DFT results

* clean Ru(0001) surface, surface Ru atom (bonded to 9 Ru, and to 2 C and Hf of the adsorbate; 0.1 Å above the adsorbate-free surface's top heavy atom) beside intact adsorbed HfCp2Me2, θ = 0.99 nm⁻²: r²SCAN ΔSCF on r²SCAN+rVV10 geometries (remark: its lab check passed, but had no case like this; partly dissociated, with a bond stretched by over 18%) Ru 3d5/2 binding energy (referenced to the Fermi level, calibrated to one measured line) 279.73 eV, ΔBE(Ru 3d5/2) vs. the substrate peak -0.27 eV, initial-state contribution to the Ru 3d5/2 core-level shift relative to the substrate peak -0.22 eV, final-state contribution to the Ru 3d5/2 core-level shift relative to the substrate peak -0.05 eV